First-principles data

DFT (r2SCAN) run on Mg2Li3BrO6 [No. 12] finished: distance to the convex hull = 109 meV atom⁻¹, energy of cohesion = 3.90 eV atom⁻¹, ρ = 3.63 g/cm³
r²SCAN+rVV10 run on C8H20Cl4CuN2O4 [P21/c] finished: magnitude of C_Q(Cu) = 53.6 MHz, max. NQR freq. (Cu) = 26.8 MHz
DFT (r2SCAN) run on Na2RbH3 [No. 71] finished: number of 4p electrons per rubidium atom in filled states = 6.0, VBM-referenced center of mass of the occupied Rb 4p partial DOS = -10.67 eV, number of 1s electrons per hydrogen atom in filled states = 1.6, VBM-referenced center of mass of the occupied H 1s partial DOS = -0.94 eV
r²SCAN+U run on MoWCa2O6 [No. 12] finished: C44 = 83.2 GPa, C55 = 97.2 GPa, C66 = 38.6 GPa, C15 = 39.8 GPa, C25 = -39.1 GPa, C35 = -32.9 GPa
DFT (r2SCAN) run on Mg6Rh5Pd [Cmmm] finished: number of 4d electrons per rhodium atom in filled states = 8.9, DOS-weighted average of E − E_F over occupied Rh 4d states = -1.72 eV, number of 4d electrons per palladium atom in filled states = 9.6, DOS-weighted average of E − E_F over occupied Pd 4d states = -3.01 eV
r²SCAN+rVV10 shifted to the HSE06 gap run on Ca3HgCl8 [R-3m] finished: ordinary index n_o at 589 nm (E ⊥ c) = 1.81, c-axis refractive index at 589 nm = 1.76
r²SCAN+U run on MnPa2MoO8 [I-4m2] finished: electron DOS effective mass = 6.3 m₀, effective density of states for electrons at T = 300 K = 4e+20 per cm³, energy difference from the first conduction band to the next with the same spin = 0.20 eV, energy separation to the opposite-spin conduction band minimum = 0.06 eV, hole eff. mass = 1.4 m₀, effective hole mass for density of states calculations = 1.2 m₀
r²SCAN+rVV10 run on SrPdPtBi2 [P21/m] finished: interband contribution to ε_2 at 3 eV = 11, interband contribution to ε_2 at 5 eV = 7.6